First-principles data

| Crystal | Symmetry | Case | Method | Remark | Result |
|---|---|---|---|---|---|
| tetragonal MnCoNi6 | P4/mmm, No. 123 | - | DFT-r2SCAN | doubtful: it includes the strain energy of another functional's geometry | ΔHf -0.10 eV per atom |
| rhombohedral Y2PdNiBi2 | R3m, No. 160 | Cu_Ni, 1 out of 4 | MACE-MPA-0+D3(BJ) (machine-learned potential) | - | substitutional energy 0.51 eV |
| trigonal GeSi3C3Sn | P3m1, No. 156 | Sn_Ge^0, 32-atom simulation cell, with respect to the elemental phases | DFT-r2SCAN | doubtful | defect formation enthalpy ΔHf 1.97 eV |
| 3R-indium(II) selenide | - | 2D sheet, 1-layer-thick film | PBE+D3(BJ) | - | cleaving energy 0.30 J/m² |